First-principles data

DFT-PBEsol gives rhombohedral Sc2MgGeO6 (#146) (in the unit cell of MgSc2SnO6) a calculated smallest direct gap of 3.779 eV.
GLLB-SC gives rhombohedral SrCaNF (#160) a calculated smallest direct gap of 4.292 eV.
DFT-HSE06 predicts that monoclinic MgCa2N2 (#12) ((001) in-plane biaxial strain of +1%, no out-of-plane cell relaxation) has a calculated smallest direct gap of 1.157 eV, a strain energy of 1.889 meV per atom and a mean in-plane stress σ∥ (positive = tensile) of 1.692 GPa.
evGW0@r2SCAN predicts that CaAg2SnSe4 (I-4) has a calculated smallest direct gap of 1.628 eV.
CAM-B3LYP+SOC gives SrPbV2O8 (P-3) a calculated smallest direct gap of 7.068 eV.
r2SCAN+SOC gives rhombohedral Ga2SrP2 (#166) a calculated smallest direct gap of 0.693 eV.
DFT-HSE06 gives rhombohedral Al4C3 (#166) ((10-10) in-plane biaxial strain of +2%, no out-of-plane cell relaxation) a calculated smallest direct gap of 2.883 eV.
r2SCAN+rVV10 predicts that tetragonal Pb4CdSSe4 (#119) has a calculated smallest direct gap of 0.801 eV.